At the rev-vdW-DF2 level, Rh(CH3CH(CH2)CH3)(PF3)2 adsorbed on a (110)-oriented RhAl substrate with a mixed Al/Rh terminating layer shows a maximum Rh-P bond length within the adsorbate of 2.21 Å and a maximum F-P bond length within the adsorbate of 1.60 Å.